| Formula | Space group | Functional | Result | expt. |
|---|---|---|---|---|
| Cu3SbTe4 | I-42m | Boltzmann equation in r2SCAN+rVV10 | relative coherence contribution to the lattice thermal conductivity at room temperature (BTE, r2SCAN) 1.73 %; r2SCAN BTE mode-averaged phonon linewidth normalized by frequency at room temperature 1.52 % | - |
| chalcopyrite magnesium silicon arsenide | - | Boltzmann equation in r2SCAN | relative coherence contribution to the lattice thermal conductivity at room temperature (BTE, r2SCAN) 0.61 %; ratio of maximum to minimum directional lattice thermal conductivity at room temperature from the Boltzmann transport equation with the r2SCAN functional 1.02; lowest directional κL at room temperature (r2SCAN, phonon BTE) 20.92 W/m·K; mean fractional phonon linewidth ⟨Γ/ω⟩ at room temperature from r²SCAN 0.5 %; Tr(κL)/3 at room temperature from DFT (r2SCAN) and the Boltzmann transport equation 21.06 W/m·K | - |
| Ta3LaO9 | No. 11 | Boltzmann equation in r2SCAN | relative coherence contribution to the lattice thermal conductivity at room temperature (BTE, r2SCAN) 25.62 %; ratio of the largest to the smallest principal lattice thermal conductivity at room temperature calculated with r2SCAN 1.51; κ_lat along the lowest-conductivity axis (T = 300 K, r²SCAN) 1.20 W/m·K; mean fractional phonon linewidth ⟨Γ/ω⟩ at room temperature from r²SCAN 3.7 %; Tr(κL)/3 at room temperature from DFT (r2SCAN) and the Boltzmann transport equation 1.51 W/m·K | - |
| chalcopyrite copper aluminum ditelluride | - | Boltzmann equation in r2SCAN+rVV10 | relative coherence contribution to the lattice thermal conductivity at room temperature (BTE, r2SCAN) 1.00 %; ratio of the largest to the smallest principal lattice thermal conductivity at room temperature in r2SCAN with van der Waals interactions 1.03; lattice thermal conductivity along the least conductive direction at room temperature (dispersion-corrected r2SCAN) 10.71 W/m·K; mean relative phonon linewidth at room temperature (dispersion-corrected r2SCAN) 0.9 %; Tr(κL)/3 at room temperature from DFT (r2SCAN) and the Boltzmann transport equation 10.94 W/m·K | thermal conductivity = 0.0325 W/(cm K) (chalcopyrite) |